Crystal  System  Method  Remark  Initial-state O 1s binding energy relative to the average for oxygen in the defect-free film [eV]  Initial-state contribution to the O 1s binding energy shift, referenced to the same atom with no defect present [eV]
amorphous InGaZnO₄ cooled from the melt at 3 K/ps  O atom (bonded to 2 In, 1 Ga and 1 Zn; 3.43 Å from the defect) at an O vacancy holding two H (charge 0; as two H on metals; the missing O was bonded to 1 In, 1 Ga and 1 Zn; nearest metals Zn at 2.1 Å, In at 2.1 Å, Zn at 2.7 Å, Ga at 3.0 Å and Ga at 3.1 Å)  r2SCAN meta-GGA  not checked against measurements; a learned potential made the glass; with the core hole its sign may differ  0.26  -0.12